First-principles data

GAM predicts that SrPtCu4 in P-6m2 has an electronic DOS in a window of about ±0.2 eV centered on the Fermi energy of 0.298 states/eV per atom. HSE06+D3 predicts that Te2PtS6 in C2/m, monoclinic (+1.5% uniaxial strain along [010], other dimensions held) has an avg. NN distance r_NN of 2.432 Å, a minimum first-shell distance around Pt of 2.352 Å and a longest center-to-vertex distance in the Pt coordination polyhedron of 2.382 Å. GGA-PBEsol gives Mg2Sn2PbTe5 in I4mm, tetragonal (+3% uniaxial strain along [110]) a volume of 30.5 Å³ per atom. GGA-PBEsol gives Re4V9 in R-3m, rhombohedral a lowest optical phonon frequency at Γ (imaginary shown as negative) of 71.76 1/cm.